We ran a dielectric-dependent hybrid+SOC on LaScO$_{3}$/Sr$_{0.5}$Ba$_{0.5}$ZrO$_{3}$ on PrScO$_{3}$(001) (remark: this method failed a lab check: barrier for electrons) and found that its conduction-band offset (Sr0.5Ba0.5ZrO3 minus LaScO3) is -1.068 eV. When Al$_{0.375}$Ga$_{0.625}$As$_{0.9375}$P$_{0.0625}$/GaP$_{0.3125}$As$_{0.6875}$ on GaAs(001) is calculated with HSE06+SOC, the conduction-band offset (GaP0.3125As0.6875 minus Al0.375Ga0.625As0.9375P0.0625) is -0.156 eV, the valence-band offset (Al0.375Ga0.625As0.9375P0.0625 minus GaP0.3125As0.6875) is -0.153 eV, the theoretical E$_{g}$(Al$_{0.375}$Ga$_{0.625}$As$_{0.9375}$P$_{0.0625}$) is 1.858 eV and the theoretical E$_{g}$(GaP0.3125As0.6875) is 1.550 eV. When AlP/Ga$_{0.8125}$Al$_{0.1875}$As on GaAs(001) is calculated with HSE06+SOC, the conduction-band offset (Ga0.8125Al0.1875As minus AlP) is 0.465 eV, the valence-band offset (AlP minus Ga0.8125Al0.1875As) is -0.817 eV, the theoretical E$_{g}$(AlP) is 1.886 eV and the theoretical E$_{g}$(Ga0.8125Al0.1875As) is 1.534 eV. When In$_{0.5}$Al$_{0.5}$As$_{0.625}$Sb$_{0.375}$/AlSb$_{0.8125}$As$_{0.1875}$ on Al$_{0.125}$Ga$_{0.875}$Sb(001) is calculated with HSE06+SOC, the conduction-band offset (AlSb0.8125As0.1875 minus In0.5Al0.5As0.625Sb0.375) is 0.515 eV, the valence-band offset (In0.5Al0.5As0.625Sb0.375 minus AlSb0.8125As0.1875) is -0.026 eV, the theoretical E$_{g}$(In$_{0.5}$Al$_{0.5}$As$_{0.625}$Sb$_{0.375}$) is 0.942 eV and the theoretical E$_{g}$(AlSb0.8125As0.1875) is 1.431 eV. We ran a dielectric-dependent hybrid+SOC on KTa0.75Nb0.25O3/SrHfO3 on SrHfO3(001) (remark: this method failed a lab check: barrier for electrons) and found that its conduction-band offset (SrHfO$_{3}$ minus KTa$_{0.75}$Nb$_{0.25}$O$_{3}$) is 2.594 eV. When CdSe$_{0.625}$S$_{0.375}$/Ga$_{0.375}$Al$_{0.625}$Sb on In$_{0.8125}$Ga$_{0.1875}$As(110) is calculated with HSE06+SOC (remark: this method failed a lab check: barrier for electrons), the conduction-band offset (Ga0.375Al0.625Sb minus CdSe0.625S0.375) is 1.025 eV. When Al0.75Ga0.25N/In0.25Al0.75N on GaN(0001) is calculated with HSE06+SOC, the conduction-band offset (In$_{0.25}$Al$_{0.75}$N minus Al$_{0.75}$Ga$_{0.25}$N) is -0.803 eV, the theoretical E$_{g}$(Al$_{0.75}$Ga$_{0.25}$N) is 4.544 eV and the theoretical E$_{g}$(In$_{0.25}$Al$_{0.75}$N) is 3.569 eV. We ran HSE06+SOC on Al$_{0.75}$In$_{0.25}$P/GaAs on GaAs(110) and found that its conduction-band offset (GaAs minus Al0.75In0.25P) is -0.005 eV, its valence-band offset (Al0.75In0.25P minus GaAs) is -0.845 eV, its theoretical E$_{g}$(Al0.75In0.25P) is 2.154 eV and its theoretical E$_{g}$(GaAs) is 1.304 eV.